Simulation summary

Compound & Symmetry & Method & Remark & Result \\
\hline
bilayer with InOCl on top of CdI$_2$ & - & r2SCAN+rVV10 with HSE06 band edges & this method failed a lab check: barrier for holes & valence-band edge of the bottom layer above that of the top layer 2.08 eV \\
HfS$_3$(001) deposited on HfSe$_2$(0001) & - & r2SCAN+rVV10 with HSE06 band edges & - & valence-band edge of the film above that of the substrate -0.806 eV; conduction-band edge of the film above that of the substrate 0.133 eV \\
I4/mmm Ba2ZrO4(001) on I-42d CdSiAs2(101) & - & r2SCAN+rVV10 & - & work of separation W$_{sep}$ 0.493 J/m2; shortest interfacial contact distance 2.15 Å; interface dipole barrier -1.32 eV \\
HfIr$_3$(110)/RbAu(110) interface & - & r2SCAN+rVV10 & this method failed a lab check: work of separation & work of separation W$_{sep}$ 1.84 J/m2 \\
Ca$_2$Sn(100) deposited on Sr$_2$Si(100) & - & r2SCAN+rVV10 with HSE06 band edges & - & valence-band edge of the film above that of the substrate 0.637 eV; conduction-band edge of the film above that of the substrate 0.224 eV \\
AlTi$_4$N$_3$(0001)/LaCuOSe(101) interface & - & r2SCAN+rVV10 & - & shortest interfacial contact distance 2.03 Å; interface dipole barrier 1.73 eV \\
La$_2$Zr$_2$O$_7$(110) deposited on YNiSb(110) & - & r2SCAN+rVV10 with HSE06 band edges & - & valence-band edge of the film above that of the substrate -3.89 eV; conduction-band edge of the film above that of the substrate 1.25 eV \\
AlAs–AlSb$_{0.1875}$As$_{0.8125}$ heterointerface, coherently strained to (001)-oriented AlAs & - & HSE06 with spin–orbit coupling & - & conduction-band edge of the second layer above that of the first layer -0.0194 eV; valence-band edge of the first layer above that of the second layer -0.410 eV; calculated E$_g$(first layer) 1.99 eV; calculated E$_g$(second layer) 1.56 eV \\
amorphous Hf2La2O7 on GaN & - & r2SCAN with hybrid band edges & a learned potential made the glass & valence-band edge of the semiconductor above that of the insulator 0.696 eV \\
AlCo gate on a-Al$_2$O$_3$ & - & r2SCAN & a learned potential made the glass; this method failed a lab check: effective work function on HfO₂ & metal gate effective work function 3.76 eV \\
bilayer with GeBi$_2$Te$_4$ on top of CdI$_2$ & - & r2SCAN+rVV10 with HSE06 band edges & this method failed a lab check: barrier for holes & valence-band edge of the bottom layer above that of the top layer -1.33 eV \\
Au(111)/Na$_2$S(111) interface & - & r2SCAN+rVV10 & this method failed a lab check: work of separation & work of separation W$_{sep}$ 0.594 J/m2 \\
TiBa$_2$S$_4$ & Pnma & r2SCAN & - & mass density 3.83 g/cm^3; E$_{hull}$ (compound itself excluded from the hull) -15 meV per atom; cohesive energy 5.05 eV/atom \\
BeSe(110) deposited on Bi$_2$Te$_2$Se(0001) & - & r2SCAN+rVV10 with HSE06 band edges & - & valence-band edge of the film above that of the substrate -1.08 eV; conduction-band edge of the film above that of the substrate 1.96 eV \\
CH on ZrNI & - & r2SCAN+rVV10 with HSE06 band edges & - & conduction-band edge of the top layer above that of the bottom layer 3.15 eV \\
Sb$_2$Te$_3$(0001) deposited on WSe$_2$(0001) & - & r2SCAN+rVV10 with HSE06 band edges & - & valence-band edge of the film above that of the substrate 0.261 eV; conduction-band edge of the film above that of the substrate -0.943 eV \\
Al on InP(001) & - & r2SCAN & - & interfacial energy γ 0.538 J/m2 \\
Ti$_5$Si$_4$(100)/PtTe$_2$(0001) interface & - & r2SCAN+rVV10 & - & work of separation W$_{sep}$ 1.74 J/m2; shortest interfacial contact distance 2.54 Å; CPD -0.565 eV \\
P6/mmm HfB2(10-11) on P63/mmc Ti2AlN(0001) & - & r2SCAN+rVV10 & - & work of separation W$_{sep}$ 4.39 J/m2; shortest interfacial contact distance 2.16 Å; CPD -0.519 eV \\
MgRe gate on a-Al$_2$O$_3$ & - & r2SCAN with HSE06 band edges & a learned potential made the glass; doubtful & hole injection barrier 4.92 eV \\
ZrNi$_3$(10$\bar{1}$0) on a XeF$_2$(101) substrate & - & r2SCAN+rVV10 with HSE06 band edges & this method failed a lab check: a barrier's change between two metals on one substrate & electron injection barrier 0.617 eV; hole injection barrier 3.26 eV \\
Pd(001)/LiNbO$_3$(11$\bar{2}$0) interface & - & r2SCAN+rVV10 & this method failed a lab check: a work of adhesion's change between two substrates & work of separation W$_{sep}$ 1.09 J/m2; W$_{adh}$ (upper limit 2 × metal surface energy) 1.09 J/m2; wetting angle θ 119 ° \\
bilayer with ZnPS$_3$ on top of GaSe & - & HSE06 with r2SCAN's spin-orbit shift & - & calculated E$_g$(bottom layer) 2.98 eV; calculated E$_g$(top layer) 3.43 eV \\
Ir(100)/AlInAs$_2$(001) [zincblende (100)] interface & - & r2SCAN+rVV10 & this method failed a lab check: work of separation & work of separation W$_{sep}$ 2.77 J/m2 \\